First-principles data

Ba$_{3}$GdB$_{3}$O$_{9}$ (R$\bar{3}$)
functional: r2SCAN
average Bader charge of Ba: 1.62 e
average Bader charge of Gd: 2.21 e
average Bader charge of B: 2.39 e
average Bader charge of O: -1.58 e

Cu$_{2}$Fe$_{3}$SnP$_{6}$O$_{24}$ (P1)
functional: r2SCAN+U
average Bader charge of Cu: 1.38 e
average Bader charge of Fe: 2.06 e
average Bader charge of Sn: 2.75 e
average Bader charge of P: 3.90 e
average Bader charge of O: -1.46 e

Zn$_{2}$Cu$_{2}$Pd (Immm)
functional: r2SCAN
average Bader charge of Pd: -0.44 e
average Bader charge of Cu: -0.04 e
average Bader charge of Zn: 0.26 e

La2EuS4 (I-42d)
functional: r2SCAN
average Bader charge of La: 1.89 e
average Bader charge of Eu: 1.51 e
average Bader charge of S: -1.32 e

Er8CoGa3 (P63mc)
functional: r2SCAN
average Bader charge of Er: 1.16 e
average Bader charge of Co: -2.70 e
average Bader charge of Ga: -2.19 e

LaNiAl3 (I4mm)
functional: r2SCAN
average Bader charge of La: 1.38 e
average Bader charge of Ni: -2.59 e
average Bader charge of Al: 0.40 e

PtRh$_{4}$Y$_{5}$ (P4/mmm)
functional: r2SCAN
average Bader charge of Y: 1.64 e
average Bader charge of Rh: -1.62 e
average Bader charge of Pt: -1.72 e

Ga$_{4}$Rh$_{5}$Mg (P4/mmm)
functional: r2SCAN
average Bader charge of Mg: 1.59 e
average Bader charge of Rh: -0.85 e
average Bader charge of Ga: 0.67 e